Calculated properties

ωB97X run on K4IBrCl2F4 (Amm2, No. 38), -4.5% biaxial strain in the (001) plane finished: theoretical band gap = 8.26 eV
HSE06 run on La4S2TeSeH4 (C2/m, No. 12) finished: theoretical band gap = 2.70 eV
WC run on B8 BaO finished: theoretical band gap = 2.34 eV [measured: BaO (Fm-3m): band gap = 4.2 eV (single crystal)]
PBE0 run on Cd4SSeTe2 (P-42m), +4.5% shear strain between [001] and [100] finished: theoretical band gap = 1.79 eV
HSE12s run on MoGeO2 (R-3m, No. 166), -1% uniaxial strain along [11-20] finished: theoretical band gap = 0.00 eV
GW (G0W0@HSE06) run on AgCu3Cl4 (I-42m, No. 121), -1.6% biaxial strain in the (001) plane finished: theoretical band gap = 2.42 eV
HSE06 run on Al3Rh2Nb (P4/mmm, No. 123), +1% biaxial strain in the (001) plane finished: theoretical band gap = 0.00 eV
HSE06 run on Cd7S2Se2Te3 (R3m, No. 160) finished: theoretical band gap = 0.85 eV
GW (G0W0@PBE) run on ordered Ga0.5Al0.5N (P3m1, No. 156) finished: theoretical band gap = 4.29 eV
GGA-PBEsol run on Hg2ZnSe3 (P3m1), at 4 GPa finished: theoretical band gap = 0.00 eV
HSE06 run on ZnBe3SeTe3 (Pm, No. 6), +2% biaxial strain in the (100) plane, other dimensions held finished: theoretical band gap = 2.36 eV
GGA-PBEsol run on Ti3Te (Pm-3n, No. 223) finished: theoretical band gap = 0.00 eV
HSE06 run on Al7As2Sb5 (R3m, No. 160) finished: theoretical band gap = 1.11 eV
r²SCAN+rVV10 run on RuGa2 (Fddd), +1.5% biaxial strain in the (001) plane finished: theoretical band gap = 0.38 eV [measured: unstrained RuGa2 (Fddd): optical gap = 0.85 eV (300 K, direct)]
HSE06 run on ordered AlP0.75Sb0.25 (P3m1, No. 156) finished: theoretical band gap = 0.90 eV
HSE12s run on B6AsP3Sb2 (P1, No. 1) finished: theoretical band gap = 1.17 eV